DFT results

Crystal, Space group, Functional, Lowest optical phonon frequency at Γ (imaginary shown as negative) [cm-1]
CuPt-ordered In2PAs, R3m, PET-OMAD-S+D3(BJ) (machine-learned potential), 44.03